Computed values

At the r²SCAN+rVV10 with PBEsol's Born charges and ε∞ level, perovskite SrTiO3 ((110) film clamped to the lattice of SrRuO3, space group Cc, pseudocubic axes a ≤ b, single domain at 0 K and fixed strain) (remark: this method missed its lab check; a very soft mode makes the permittivity uncertain normal to the film; functionals disagree over twofold along one direction; functionals disagree on how polar it is; the cell is polar, so this may be a frozen ferroelectric's response; its symmetry isn't settled; omits the quantum motion that keeps real SrTiO3 non-polar) shows a mean static permittivity of 401, a static permittivity normal to the film of 401, a static permittivity along a of 485, a static permittivity along b of 485 and a static permittivity along c of 233.

According to r²SCAN+rVV10, polar orthorhombic Hf0.5Zr0.5O2 (space group Pca2₁) ((011) film, -1% biaxial strain, one Hf16Zr16O64 SQS) (remark: not checked against measurements) has a mean static permittivity (at fixed strain) of 22.2, a static permittivity normal to the film (at fixed strain) of 23.9, a mean optical permittivity of 4.91, a static permittivity along the long axis a (at fixed strain) of 19.4, a static permittivity along b (at fixed strain) of 24.3 and a static permittivity along the polar axis c (at fixed strain) of 23.1.

At the LDA level, vacancy-compensated Sc-doped Pca2₁ HfO2, Sc on 6.25% of cation sites and vacancies on 1.56% of O sites ((001) film, -1% biaxial strain, one Hf30Sc2O63 SQS) (remark: not checked against measurements) shows a mean static permittivity (at fixed strain) of 20.3, a static permittivity normal to the film (at fixed strain) of 21.1, a mean optical permittivity of 5.13, a static permittivity along the long axis a (at fixed strain) of 18.2, a static permittivity along b (at fixed strain) of 21.7 and a static permittivity along the polar axis c (at fixed strain) of 21.1.

According to r2SCAN, Pca2₁ Hf0.5Zr0.5O2 with 6.25% Y on cation sites and 3.12% F on anion sites (zero pressure, one Hf15Zr15Y2O62F2 SQS) has a mean static permittivity (at fixed strain) of 23.1, a static permittivity along the long axis a (at fixed strain) of 20.1, a static permittivity along b (at fixed strain) of 24.8 and a static permittivity along the polar axis c (at fixed strain) of 24.5.

According to PBEsol, vacancy-compensated Eu-doped Pca2₁ Hf0.5Zr0.5O2, Eu on 18.8% of cation sites and vacancies on 4.69% of O sites (zero pressure, one Hf13Zr13Eu6O61 SQS) (remark: the polar phase is strongly distorted; a more distorted form of the stress-free polar phase is lower) has a mean static permittivity (at fixed strain) of 27.0, a static permittivity along the long axis a (at fixed strain) of 22.5, a static permittivity along b (at fixed strain) of 26.2 and a static permittivity along the polar axis c (at fixed strain) of 32.3.

At the PBEsol level, monoclinic HfO2 (P21/c) (in-plane cell vectors of the polar phase's (111) plane scaled by 0% biaxial strain, own orientation of lowest energy) (remark: not checked against measurements) shows a mean static permittivity (at fixed strain) of 24.4, a static permittivity normal to the film (at fixed strain, with its long axis at about 55° to the film's normal, its twofold axis at about 55° to the film's normal and the normal within its acute angle) of 20.8, a mean optical permittivity of 4.93, a lowest principal static permittivity (at fixed strain) of 15.8, a middle principal static permittivity (at fixed strain) of 22.8 and a highest principal static permittivity (at fixed strain) of 34.7.

At the r²SCAN+rVV10 with PBEsol's Born charges and ε∞ level, a periodic stack of TiO2 and SnO2 (001) layers sharing one rutile lattice (3 and 3 cation planes in turn, stress-free, space group Amm2, the ideal rutile cell's axes a ≤ b, single domain at 0 K and fixed strain) (remark: this method missed its lab check; the cell is polar, so this may be a frozen ferroelectric's response; undoped rutile TiO2 comes out much too soft) shows a mean static permittivity of 59.6, a static permittivity normal to the layers of 24.7, a static permittivity along a of 77.1, a static permittivity along b of 77.1 and a static permittivity along c of 24.7.

According to LDA, vacancy-compensated Ba-doped Pca2₁ Hf0.5Zr0.5O2, Ba on 3.12% of cation sites and vacancies on 1.56% of O sites ((001) film, +3% biaxial strain, one Zr16Hf15BaO63 SQS) (remark: not checked against measurements) has a mean static permittivity (at fixed strain) of 27.1, a static permittivity normal to the film (at fixed strain) of 27.5, a mean optical permittivity of 5.29, a static permittivity along the long axis a (at fixed strain) of 22.9, a static permittivity along b (at fixed strain) of 31.0 and a static permittivity along the polar axis c (at fixed strain) of 27.5.